DFT results

crystal; symmetry; case; method; remark; result
zincite (zinc oxide); -; technetium atom occupying a zinc lattice site, net charge +2, electron spin 1/2, roughly Cs local symmetry; HSE06 hybrid DFT; the ground state is unsure; "net spin on all the O atoms 0.16 electrons; net spin on all the Tc atoms 0.82 electrons; net spin on all the Zn atoms 0.02 electrons"
alpha-quartz SiO2; P3221; Pb on Si's site, charge -1, spin 1/2, about C1 symmetry; r2SCAN on HSE06 geometries; -; "net spin on all the O atoms 0.67 electrons; net spin on all the Pb atoms 0.32 electrons; net spin on all the Si atoms 0.01 electrons"